r²SCAN+rVV10 predicts that KGa<sub>3</sub>Cl<sub>8</sub> (C2/m, no. 12) has an energy above the ground-state hull of 45 meV/atom, an E<sub>coh</sub> of 3.19 eV atom⁻¹ and a D<sub>calc</sub> of 2.53 g/cm3. r2SCAN predicts that Sr<sub>3</sub>Nb<sub>2</sub>O<sub>8</sub> (R-3m, no. 166) has an electron density-of-states effective mass of 0.46 m_0, an effective density of states in the conduction band at 300 K of 7.8e+18 cm^-3, an energy separation to the next conduction band of 0.43 eV, a m<sub>h</sub>* of 3.0 m_0, a hole DOS effective mass of 9.6 m_0 and a VB effective density of states at 300 K of 7.5e+20 cm^-3. r2SCAN predicts that CuGa<sub>2</sub> (I4/mcm, no. 140) has a reflection dip wavelength λ<sub>dip</sub> of 610 nm and a reflectivity at the dip of 72 %. r2SCAN gives Li3Zn(CO3)(PO4) (P21) an electron effective mass along the b axis of 0.61 m_0, an electron effective mass at 27° from [101] of 0.64 m_0 and an effective mass of electrons in the [10−1] direction of 0.69 m_0. r2SCAN gives NaGaO<sub>2</sub> (R-3m, no. 166) an elastic modulus c<sub>11</sub> of 298 GPa, an elastic modulus c<sub>12</sub> of 109 GPa, an elastic modulus c<sub>13</sub> of 53.3 GPa, an elastic modulus c<sub>33</sub> of 230 GPa, an elastic modulus c<sub>44</sub> of 67.0 GPa and an elastic modulus c<sub>14</sub> of -1.7 GPa. r2SCAN predicts that Cs<sub>2</sub>RbAg<sub>2</sub>F<sub>7</sub> (I4/mmm, no. 139) has an electric field gradient (EFG) V<sub>zz</sub> at cesium nuclei of -0.79 ×10²¹ V/m², an EFG asymmetry parameter η at the Cs site of 0.00, a Cs quadrupolar coupling magnitude of 0.066 MHz, a highest-frequency Cs NQR line of 0.014 MHz, an electric field gradient (EFG) V<sub>zz</sub> at rubidium nuclei of 0.11 ×10²¹ V/m² and an EFG asymmetry parameter η at the Rb site of 0.00. r2SCAN gives TlZr<sub>2</sub>TaO<sub>8</sub> (Cmmm, no. 65) an energy spacing of the two uppermost valence bands of 0.29 eV. r2SCAN gives VRhPt (Amm2, no. 38) a formation enthalpy of -0.51 eV atom⁻¹. r²SCAN shifted to the HSE06 gap + SOC gives NaBi(SeO<sub>4</sub>)<sub>2</sub> (C2/m, no. 12) a direct absorption edge (α = 1 μm⁻¹) of 4.44 eV, a calculated blueshift of the absorption onset from the bandgap of 0.30 eV, a direct absorption edge (α = 10 μm⁻¹) of 4.53 eV, a coefficient of direct absorption for 589 nm light of 0.00 per μm and a maximum theoretical PV efficiency for a 0.5-micrometer-thick absorber (direct absorption only) of 0.0 %. r²SCAN+U predicts that FeH2P2O7 (C2/c) has a formation enthalpy of -2.02 eV atom⁻¹. HSE06 predicts that Cs<sub>2</sub>WS<sub>4</sub> (Pnma, no. 62) has a calculated min. direct gap of 3.00 eV, a calculated band-gap energy (incl. SOC) of 3.00 eV and a calculated SOC-corrected minimum direct gap of 3.00 eV. r2SCAN gives Mg3Zn2Sn (P4/mmm) a calculated VBM–CBM gap of 0.00 eV. r²SCAN+rVV10 predicts that C<sub>14</sub>H<sub>18</sub>Br<sub>4</sub>GeN<sub>2</sub> (Cmce, no. 64) has an energy above the ground-state hull of 136 meV/atom, an E<sub>coh</sub> of 4.52 eV atom⁻¹ and a D<sub>calc</sub> of 2.33 g/cm3. r2SCAN predicts that Ca<sub>2</sub>Pd<sub>12</sub>P<sub>7</sub> (P-3, no. 147) has a small-sphere absorption in water over the 400–700 nm range of 22 μm²/μm³ and a small-sphere absorption in water over the 700–1350 nm range of 5.8 μm²/μm³. HSE06 predicts that KLiCu<sub>2</sub>Cl<sub>4</sub> (I222, no. 23) has a calculated min. direct gap of 4.57 eV and a calculated band-gap energy (incl. SOC) of 3.55 eV. r2SCAN predicts that BaCaAu4In2 (R-3m) has a formation enthalpy of -0.62 eV atom⁻¹. r2SCAN predicts that Hf<sub>3</sub>FeGa<sub>3</sub>Ge<sub>2</sub> (P-62m, no. 189) has a net magnetization of 0.00 μ_B/atom. r2SCAN predicts that Ba2Pd2Al (Fdd2) has a DOS at the Fermi level of 0.64 per eV per atom. r²SCAN+rVV10 predicts that LiTl<sub>2</sub>Br<sub>3</sub> (Pnma, no. 62) has a calculated SOC-corrected minimum direct gap of 2.78 eV. r2SCAN predicts that CaSc<sub>2</sub>Co<sub>9</sub> (R-3m, no. 166) has a number of 3d electrons per scandium atom in filled states of 2.0, a centre of gravity of the occupied Sc 3d states with respect to the Fermi energy of -2.27 eV, a number of 3d electrons per cobalt atom in filled states of 7.8 and a centre of gravity of the occupied Co 3d states with respect to the Fermi energy of -2.77 eV. r2SCAN gives MnWN<sub>2</sub> (Pbcm, no. 57) a modulus of rigidity of 130 GPa, a Young modulus of 337 GPa, a Poisson's ratio of 0.29, a D<sub>calc</sub> of 10.9 g/cm3, a bulk modulus of 266 GPa and an A^U of 1.8. r2SCAN gives BaNpTiO<sub>6</sub> (P-31c, no. 163) a net magnetization of 0.11 μ_B/atom. r²SCAN+U shifted to the HSE06 gap gives Ba4Sr2La2Co4O15 (Cc) a refractive index n (λ → ∞) of 2.04, a high-frequency dielectric constant ε<sub>∞</sub> of 4.17, a refractive index at 589 nm of 2.12, a double refraction at long wavelengths of 0.049, a birefringence at 589 nm of 0.061 and an Abbe number (ν<sub>d</sub>) of 17. r2SCAN predicts that Mg<sub>2</sub>Ag<sub>2</sub>In (C2/c, no. 15) has an electric field gradient (EFG) V<sub>zz</sub> at magnesium nuclei of -0.13 ×10²¹ V/m², an EFG asymmetry parameter η at the Mg site of 0.40, a Mg quadrupolar coupling magnitude of 0.622 MHz, a highest-frequency Mg NQR line of 0.181 MHz, an electric field gradient (EFG) V<sub>zz</sub> at silver nuclei of 3.40 ×10²¹ V/m² and an EFG asymmetry parameter η at the Ag site of 0.89.